FeSrOSe (Cmc2_1) by r2SCAN shifted to the HSE06 gap => n_∞ 2.17, ε_inf 4.72, index of refraction at 589 nm 2.29, long-wavelength Δn 0.161, birefringence (λ = 589 nm) 0.227, reciprocal dispersive power 11
CuBO2 (I-42d) by r2SCAN shifted to the HSE06 gap => n_∞ 1.94, ε_inf 3.78, index of refraction at 589 nm 1.98, long-wavelength Δn 0.020, birefringence (λ = 589 nm) 0.019, reciprocal dispersive power 37
V2NiO6 (C2/c) by r2SCAN+U shifted to the HSE06 gap => n_∞ 2.14, ε_inf 4.58, index of refraction at 589 nm 2.23, long-wavelength Δn 0.142, birefringence (λ = 589 nm) 0.155, reciprocal dispersive power 16
CdKAsF6 (P312) by r2SCAN shifted to the HSE06 gap => n_∞ 1.55, ε_inf 2.41, index of refraction at 589 nm 1.58, long-wavelength Δn 0.045, birefringence (λ = 589 nm) 0.049, reciprocal dispersive power 35